Simulation summary

* Li2TeBr6 (space group R-3): r2SCAN+D3(BJ) orientationally averaged effective hole mass (harmonic average) 2.042 m_e, ω<sub>max</sub>(Γ) of the simulation cell 271.9 1/cm
* PNSe (space group P3<sub>2</sub>): TM orientationally averaged effective hole mass (harmonic average) 0.842 m_e
* RbKO<sub>2</sub> (space group C2/c): r²SCAN (remark: doubtful) orientationally averaged effective hole mass (harmonic average) 8.309 m_e
* Sb<sub>2</sub>OSe<sub>2</sub> (space group C2/m): r2SCAN+D4 (remark: doubtful) orientationally averaged effective hole mass (harmonic average) 0.751 m_e
* InAlPSb (space group P2221): r²SCAN orientationally averaged effective hole mass (harmonic average) 0.177 m_e, Voigt–Reuss–Hill shear modulus 32.97 GPa, aggregate Young's modulus Y (VRH) 83.97 GPa, Poisson's ratio (Hill) 0.274, theoretical Vickers hardness (H<sub>v</sub>, empirical model) 4.978 GPa
* SrHfF<sub>6</sub> (space group R-3m): HSE (remark: doubtful) orientationally averaged effective hole mass (harmonic average) 2.812 m_e
* Rb<sub>2</sub>SeCl<sub>4</sub>Br<sub>2</sub> (space group I4/mmm): rMGGAC orientationally averaged effective hole mass (harmonic average) 1.529 m_e
* Cs<sub>2</sub>HSeI (space group P2<sub>1</sub>/m): r²SCAN (remark: doubtful) orientationally averaged effective hole mass (harmonic average) 1.944 m_e
* Zr2TiS3H3Br3 (space group Cm): r2SCAN+D3(BJ) orientationally averaged effective hole mass (harmonic average) 1.075 m_e, ω<sub>max</sub>(Γ) of the simulation cell 1329 1/cm, mixing enthalpy with respect to R3m ZrSHBr and R3m TiSHBr 13.30 meV/atom
* BaBiPO6 (space group P312): r2SCAN+D3(BJ)-ATM (remark: doubtful) orientationally averaged effective hole mass (harmonic average) 4.918 m_e
* CsCaBN<sub>2</sub> (space group I-4m2): EV93 orientationally averaged effective hole mass (harmonic average) 1.683 m_e
* GaBrI<sub>2</sub> (space group P-1): r2SCAN+D3(BJ) orientationally averaged effective hole mass (harmonic average) 1.606 m_e
* Al<sub>3</sub>NP<sub>2</sub> (space group Imm2): AM05 (remark: doubtful: the gap is so narrow that the bands may be inverted) orientationally averaged effective hole mass (harmonic average) 0.499 m_e
* La<sub>4</sub>Se<sub>3</sub>SAt<sub>4</sub> (space group Cm): rVV10 orientationally averaged effective hole mass (harmonic average) 0.550 m_e, Voigt–Reuss–Hill shear modulus 9.78 GPa, aggregate Young's modulus Y (VRH) 26.08 GPa, ω<sub>max</sub>(Γ) of the simulation cell 231.6 1/cm, mixing enthalpy with respect to R-3m LaSAt and R-3m LaSeAt 5.175 meV/atom, Poisson's ratio (Hill) 0.333
* NaBiZr<sub>2</sub>O<sub>6</sub> (space group R3): MGGAC orientationally averaged effective hole mass (harmonic average) 3.244 m_e
* Mg<sub>2</sub>PbGeP<sub>4</sub> (space group I-4): BLYP orientationally averaged effective hole mass (harmonic average) 0.185 m_e
* In<sub>4</sub>AlPAs<sub>4</sub> (space group R3m): r²SCAN orientationally averaged effective hole mass (harmonic average) 0.109 m_e
* TlIn<sub>4</sub>I<sub>4</sub>Br (space group Immm): r²SCAN (remark: doubtful) orientationally averaged effective hole mass (harmonic average) 0.301 m_e
* GaAl3As3Sb (space group Pmm2): r²SCAN orientationally averaged effective hole mass (harmonic average) 0.218 m_e
* Cs2NaInI4 (space group P2/m): DFT-LDA (remark: doubtful) orientationally averaged effective hole mass (harmonic average) 0.938 m_e
* NaHSe (space group R-3m): GGA-PBEsol (remark: doubtful) orientationally averaged effective hole mass (harmonic average) 0.586 m_e
* VMoF6 (space group R-3): OFR2 orientationally averaged effective hole mass (harmonic average) 3.595 m_e, maximum atom-resolved spin moment 2.481 μB
* Cd<sub>4</sub>PbS<sub>5</sub> (space group R3m): WC orientationally averaged effective hole mass (harmonic average) 1.141 m_e
* Cs<sub>2</sub>SrCaCl<sub>6</sub> (space group Fm-3m): r²SCAN (remark: doubtful: two programs disagree under PBEsol) orientationally averaged effective hole mass (harmonic average) 1.969 m_e
* Te<sub>4</sub>O<sub>4</sub>SeS<sub>3</sub> (space group Cm): HSE06+D3(BJ) orientationally averaged effective hole mass (harmonic average) 0.540 m_e, ω<sub>max</sub>(Γ) of the simulation cell 653.1 1/cm, mixing enthalpy with respect to P21/m TeOSe and P21/m TeOS 1.492 meV/atom
* NaLaHf<sub>2</sub>O<sub>6</sub> (space group R3): r²SCAN (remark: doubtful) orientationally averaged effective hole mass (harmonic average) 3.139 m_e
* Be<sub>8</sub>SeO<sub>7</sub> (space group P3m1): r2SCAN+D3(BJ) orientationally averaged effective hole mass (harmonic average) 0.777 m_e
* BaInSb (space group P3m1): rSCAN orientationally averaged effective hole mass (harmonic average) 0.211 m_e
* Zn<sub>2</sub>Cd<sub>2</sub>SSe<sub>2</sub>Te (space group P1): r²SCAN orientationally averaged effective hole mass (harmonic average) 0.279 m_e, Voigt–Reuss–Hill shear modulus 21.35 GPa, aggregate Young's modulus Y (VRH) 56.86 GPa, ω<sub>max</sub>(Γ) of the simulation cell 285.5 1/cm, mixing enthalpy with respect to I-4 Zn<sub>4</sub>SSe<sub>2</sub>Te and I-4 Cd<sub>4</sub>SSe<sub>2</sub>Te 4.096 meV/atom, Poisson's ratio (Hill) 0.332
* Na<sub>2</sub>Li<sub>2</sub>SSe (space group P4mm): AK13 (remark: doubtful) orientationally averaged effective hole mass (harmonic average) 1.200 m_e
* MgZn<sub>4</sub>Te<sub>5</sub> (space group I-4m2): MS-PBEl orientationally averaged effective hole mass (harmonic average) 0.254 m_e
* ZrSn<sub>3</sub>SSe<sub>7</sub> (space group P3m1): rVV10 (remark: doubtful: the gap is so narrow that the bands may be inverted) orientationally averaged effective hole mass (harmonic average) 0.541 m_e